| Compound | Space group | System | Theory | Remark | Result |
|---|---|---|---|---|---|
| Y5Ge3C | P63/mcm | (11-22) surface | r²SCAN | - | work function 3.45 eV |
| HfHg6 | P4/mmm | (101) surface | r²SCAN | - | work function 3.95 eV |
| Sr2Zn3O5 | Immm | (011) surface | r²SCAN | may be polar | surface energy 1.46 J/m² |
| AlPSZn | R3m, rhombohedral | - | a fit to the RPA's screening (on r2SCAN's bands) | - | inverse range of the screening 1.24 Å⁻¹ |